DFT results

| crystal | symmetry | case | theory | H2 adsorption energy ΔE_ads in the molecular state from r2SCAN [eV] |
|---|---|---|---|---|
| chalcopyrite AgInS2(110) surface | - | - | r2SCAN meta-GGA | -0.07 |
| Sc9Mg3O2(10-11) surface | P-3m1, no. 164 | - | r2SCAN meta-GGA | -0.31 |
| BiIr2O6 | P-31m | (0001) surface | r2SCAN meta-GGA | -0.06 |
| Zr4Cu2In5(100) surface | C2/m, no. 12 | - | r2SCAN meta-GGA | -0.17 |
| V10Ge3Si3 | Fmm2 | (100) surface | r2SCAN meta-GGA | -0.50 |
| Ti4GeN2(130) surface | Cmcm, no. 63 | - | r2SCAN meta-GGA | -0.49 |
| SrIn2O4(001) surface | Pnma, no. 62 | - | r2SCAN meta-GGA | -0.17 |
| Cs5Au6(010) surface | Cmmm, no. 65 | - | r2SCAN meta-GGA | -0.06 |
| Ag2CdGeTeS3(010) surface | Cm, no. 8 | - | r2SCAN meta-GGA | -0.07 |
| SrNb2O6(001) surface | P21/c, no. 14 | - | r2SCAN meta-GGA | -0.11 |
| Sc5As2S(011) surface | Pnma, no. 62 | - | r2SCAN meta-GGA | -0.28 |
| Ba5Co5O14(10-10) surface | P-3m1, no. 164 | - | r2SCAN meta-GGA | -0.11 |
| CdZn3S4 | P-43m | (110) surface | r2SCAN meta-GGA | -0.14 |
| Zr4N(010) surface | Cmce, no. 64 | - | r2SCAN meta-GGA | -0.29 |
| Pb5TeO8(100) surface | P21/c, no. 14 | - | r2SCAN meta-GGA | -0.08 |
| PrAgAs2 | P4/nmm | (112) surface | r2SCAN meta-GGA | -0.17 |